First-principles data

According to r2SCAN, a dilute Pd solute in V2C in P-3m1 has a solution energy of Pd on the V site of 1.84 eV, a solution energy of Pd on the V site at saturation of 2.17 eV, a volume change per Pd atom substituting for V of 2.2 Å³ and a Pd–vacancy binding energy for Pd on the V site of 1.51 eV.